crystal  symmetry  case  functional  binding energy of one added B atom [eV]  volume that one added B atom takes up [Å³]  change of the cell's net moment with one B atom added [μB]
Ge3Ta5  I4/mcm  boron interstitial  r²SCAN  -0.95  7.8  0.00